- ordered In0.5Al0.5P0.5Sb0.5 [P3m1]: DFT (PBEsol) formation energy from the elements -0.1 eV/atom
- TiMn2In [P4/mmm]: DFT (PBEsol) (remark: doubtful) formation energy from the elements 0.0 eV/atom